DFT results

Within optB88-vdW on rev-vdW-DF2 geometries, an ordered monolayer of the phosphonic acid C12H27O3P (R-PO(OH)2 → RPO3H* + ½ H2, R = dodecyl) on pristine (111) facet of Pt (areal density 4.28 nm⁻², 2-molecule supercell) (remark: not checked against measurements; noisy by about 0.05 eV) is found to have a work function of the uncoated surface of 6.00 eV. Al(N(CH3)3) adsorbed on Rh(111) precovered with 9.9 AlCl per nm² (slab cell with a surface area of 1.01 nm²) was studied in RPBE//rev-vdW-DF2 (remark: the same calculation in rev-vdW-DF2 missed its lab check on clean surfaces; the surface itself rearranges; the layer rearranges into a higher form than its reference, and a lower one may exist; an adsorbed state may be short-lived), where its formation energy (against Al(s), CH4(g), NH3(g) and H2(g)) equals 3.44 eV and its change in adsorption energy from the clean surface (positive if weaker) equals 2.03 eV.